Simulation summary

With r²SCAN+rVV10, we obtain for Bi2Te3 [C2/m] a Bi–Te nearest-neighbor distance of 2.95 Å.
With r2SCAN, we obtain for Np3LaRb4O12 [#229] a me* of 6.10 m_e.